Task: estimate the r2SCAN result for CsRbCa2Sb2 (P4mm).
Answer: crystallographic density Dx 3.531 g/cm³, average distance from each atom to its closest neighbor 3.401 angstrom, a-axis lattice constant 5.423 angstrom, lattice constant c 8.668 angstrom and avg. NN distance at the Sb site (4 neighbors) 3.170 angstrom

Task: estimate the HSE06 result for Y3GaN (Pm-3m) (+0.8% [001] uniaxial strain).
Answer: computed energy gap 0.00 eV

Q: What does rSCAN give for InAlPAs (Pmm2) ((001) biaxial strain, ε∥ = +3%, ε⊥ = 0)?
A: The computed energy gap is 1.21 eV.

Task: estimate the r2SCAN result for NiCu (Pmmn).
Answer: a-axis lattice constant 2.494 angstrom, b-axis lattice constant 3.496 angstrom, lattice constant c 5.015 angstrom, crystallographic density Dx 9.284 g/cm³, average distance from each atom to its closest neighbor 2.455 angstrom and mean nearest-neighbour (NN) distance of copper for a coordination number of 12 2.499 angstrom

Task: estimate the PET-OMat-S (machine-learned potential) result for SrCuAl2Si (C2).
Answer: maximum phonon frequency at Γ (simulation cell) 368.4 cm⁻¹

Task: estimate the r2SCAN result for Ta2Co3Ru3 (Fmmm).
Answer: mean nearest-neighbour (NN) distance of ruthenium for a coordination number of 12 2.652 angstrom

Q: What does r2SCAN give for CdZn5S4Se2 (P3m1) (applied [0001]–[11-20] shear of +2.25%)?
A: The computed Eg (direct) is 1.909 eV.

Task: estimate the r2SCAN+SOC result for Ru2Rh (I4/mmm).
Answer: cell volume per atom 13.6 Å³/atom

Q: What does HSE06 give for GePb2Te3 (P-3m1) (pressure: 2 GPa) (remark: without LO-TO splitting)?
A: The ω_max(Γ) is 150 cm⁻¹.

Q: What does PBEsol give for Sc4In3N7 (R-3m)?
A: The bulk elastic modulus is 199 GPa.

Task: estimate the r2SCAN result for Mn2Co4Al3In3 (I4/mmm).
Answer: lowest optical phonon frequency at Γ (imaginary shown as negative) 85.35 cm⁻¹

Task: estimate the PET-MAD-S 1.6 (machine-learned potential) result for Sr3SeTe2 (P-3m1).
Answer: Voigt–Reuss–Hill shear modulus 24.03 GPa, E_VRH 59.61 GPa, C11 68.38 GPa, C12 20.48 GPa, C13 26.23 GPa and C33 61.69 GPa